compound  symmetry  system  method  remark  result
diamond cubic Si  Fd-3m  Sb on Si's site next to interstitial H, net spin 0 μB at charge +2 and 1 μB at charge +1  DFT-HSE06  one charge is never the lowest (negative U); the pair isn't bound at some charges; such barriers missed their lab check, and real ones can be far lower  Marcus activation energy for electron capture by the defect in charge state +2 0.71 eV; classical h⁺ capture barrier (CCD curve crossing, q$_{initial}$ = +1) 2.10 eV; hole capture barrier from Marcus theory (initial charge state +1) 1.37 eV
4H-silicon carbide  -  Mg substituting for Si, on the quasi-cubic site of Si, net spin 2 μB at charge 0 and 1 μB at charge -1  HISS  such barriers missed their lab check, and real ones can be far lower  hole capture barrier from Marcus theory (initial charge state -1) 0.13 eV
diamond-cubic germanium  #227  Si-N pair ($\mathrm{Si_{Ge}}$–$\mathrm{N_{Ge}}$), net spin 0 μB at charge +1 and 1 μB at charge 0  HISS  other motions may carry the capture; the carrier moves to other atoms on the way, and a lower barrier may exist; such barriers missed their lab check, and real ones can be far lower  Marcus activation energy for electron capture by the defect in charge state +1 0.22 eV
hexagonal gallium nitride  -  Li substituting for Ga, net spin 1 μB at charge -1 and 0 μB at charge -2  DFT-r2SCAN  from an extrapolated curve; such barriers missed their lab check, and real ones can be far lower  Marcus activation energy for electron capture by the defect in charge state -1 0.89 eV; hole capture barrier from Marcus theory (initial charge state -2) 0.05 eV
β-Si3N4  P63/m  Mn on Si's site, net spin 3 μB at charge 0 and 4 μB at charge -1  DFT-r2SCAN  such barriers missed their lab check, and real ones can be far lower  hole capture barrier from Marcus theory (initial charge state -1) 0.14 eV
baddeleyite-type hafnium oxide  -  Te substituting for O, on the O site with 3 Hf neighbours at a mean 2.08 Å, net spin 1 μB at charge +1 and 0 μB at charge 0  DD-r2SCAN  it has rearranged away from the named sites; one charge is never the lowest (negative U); the host also self-traps holes; such barriers missed their lab check, and real ones can be far lower  hole capture barrier from Marcus theory (initial charge state 0) 0.93 eV
sphalerite (zinc sulfide)  -  Sn substituting for Zn, net spin 0 μB at charge +2 and 1 μB at charge +1  DD-r2SCAN  such barriers missed their lab check, and real ones can be far lower  Marcus activation energy for electron capture by the defect in charge state +2 0.56 eV; classical h⁺ capture barrier (CCD curve crossing, q$_{initial}$ = +1) 0.55 eV; hole capture barrier from Marcus theory (initial charge state +1) 0.40 eV
zinc-blende gallium arsenide  -  antisite As on the Ga sublattice, net spin 0 μB at charge +2 and 1 μB at charge +1  DD-r2SCAN  such barriers missed their lab check, and real ones can be far lower  Marcus activation energy for electron capture by the defect in charge state +2 0.93 eV; classical h⁺ capture barrier (CCD curve crossing, q$_{initial}$ = +1) 0.12 eV; hole capture barrier from Marcus theory (initial charge state +1) 0.10 eV
α-quartz silica  #154  Se substituting for O, net spin 1 μB at charge -1 and 0 μB at charge -2, in a metastable form at charge -2  DFT-HSE06  one charge is never the lowest (negative U); it has rearranged away from the named sites; other motions may carry the capture; one vibration describes it poorly; such barriers missed their lab check, and real ones can be far lower  hole capture barrier from Marcus theory (initial charge state -2) 2.39 eV
w-aluminum nitride  -  Si substituting for N, net spin 1 μB at charge +4 and 2 μB at charge +3  DFT-HSE06  it has rearranged away from the named sites; one charge is never the lowest (negative U); an unsure charge correction; one vibration describes it poorly; such barriers missed their lab check, and real ones can be far lower  Marcus activation energy for electron capture by the defect in charge state +4 1.25 eV; classical h⁺ capture barrier (CCD curve crossing, q$_{initial}$ = +3) 0.02 eV; hole capture barrier from Marcus theory (initial charge state +3) 0.04 eV
sapphire (alumina)  -  interstitial C atom, net spin 0 μB at charge +4 and 1 μB at charge +3, in a metastable form at charge +4  DFT-HSE06  the same atoms are lower as another defect; an unsure charge correction; other motions may carry the capture; such barriers missed their lab check, and real ones can be far lower  Marcus activation energy for electron capture by the defect in charge state +4 1.79 eV
monoclinic zirconia  #14  Rh substituting for Zr, net spin 1 μB at charge -4 and 0 μB at charge -5, in a metastable form at charge -4  DD-r2SCAN  one charge is never the lowest (negative U); it has rearranged away from the named sites; a lower electronic state was found; one vibration describes it poorly; the host also self-traps holes; such barriers missed their lab check, and real ones can be far lower  hole capture barrier from Marcus theory (initial charge state -5) 2.14 eV